Simulation summary

SnVS2Se2, 2D sheet
functional: DFT (r2SCAN)
work function φ: 5.9 eV

FeClI, 2D sheet
functional: DFT-PBE
remark: doubtful
work function φ: 5.3 eV

Nb3Br8, 2D sheet
functional: DFT-PBE
work function φ: 4.3 eV

Ge2S2TeSe, sheet, -1.6% biaxial strain in its plane
functional: DFT (LDA)
remark: doubtful
work function φ: 4.9 eV

HfSnSe2Te2, sheet
functional: RPBE
remark: doubtful
work function φ: 5.3 eV

SnGaSbTe4, 2D sheet
functional: DFT (r2SCAN)
remark: doubtful
work function φ: 4.7 eV

FeNbS4, sheet
functional: DFT-PBE
remark: not the ground state
work function φ: 5.5 eV

VMoS4, 2D sheet, on the lattice of NbMoS4
functional: DFT (LDA)
work function φ: 6.2 eV

NbMoSe4, 2D sheet, +2.25% biaxial strain in its plane
functional: revPBE
work function φ: 5.5 eV

TaWS3Se, 2D sheet, -2% uniaxial strain in its plane, at right angles to a shortest lattice vector
functional: r²SCAN+rVV10
remark: doubtful
work function φ: 5.7 eV

SnGeS2TeSe, 2D sheet, +1% uniaxial strain in its plane, at right angles to a shortest lattice vector
functional: DFT-PBE
work function φ: 5.2 eV

VWSe4, 2D sheet, +4% biaxial strain in its plane
functional: r²SCAN+rVV10
remark: doubtful
work function φ: 5.7 eV